According to r²SCAN+U, CaTiP2O6 (space group P1) has a mean atomic volume of 13.5 Å^3/atom.
According to r2SCAN, Ba<sub>4</sub>Ni<sub>2</sub>O<sub>7</sub> (barium nickel oxide) (space group C2/m, #12) has a mean energy of the filled oxygen p states of -2.07 eV.